DFT results

When Si: the Si(001) surface with 1 Ge and 2 Si added, structure 8c4f72 is calculated with PBEsol, the energy from the start is -0.28 eV.